We ran PBE+D3 on Se_N in wurtzite AlN (biaxial ε∥ = +0.75% on (0001), doping level 1/18) (remark: doubtful) and found that its total magnetic moment per cell is 0.333 μ_B and its maximum site-projected spin moment is 0.009 μ_B.

We ran PBE on Ga₂AlP₂As (space group P3m1) and found that its theoretical band-gap energy is 1.18 eV.

When a γ′-TaCo₃(111) slab (d_slab = 10.4 Å) is calculated with PBEsol, the average nearest-neighbor distance ⟨dNN⟩ is 2.489 Å, the height difference between the highest and lowest nuclei in the film is 8.179 Å and the shortest nearest-neighbor distance is 2.474 Å.

When neutral V_Te in lithium gallium telluride (LiGaTe₂) (space group P4̄m2) (32-site supercell, all Δμ = 0 relative to the elemental phases) is calculated with PBEsol, the energy of formation is 2.21 eV.

When rhombohedral LaAlO₃ (space group R3̄c) is calculated with PBEsol, the CBM effective mass is 0.87 m_e.

When the (010) surface of WTiO4 (space group Cmmm) (3.5 Å film) is calculated with vdW-DF-C09, the work function Φ is 4.59 eV.

When ZrNbCN (space group R3m) is calculated with PBEsol, the a-axis lattice constant is 3.184 Å, the c is 15.66 Å, the mass per unit volume is 7.614 g cm⁻³, the average nearest-neighbor distance ⟨dNN⟩ is 2.233 Å and the shortest nearest-neighbor distance is 2.204 Å.

We ran PBE on gallium aluminum nitride (Ga₅AlN₆) (space group R3) and found that its G_VRH is 106.5 GPa, its E_Hill is 265.9 GPa, its c11 is 331.0 GPa and its c12 is 115.5 GPa.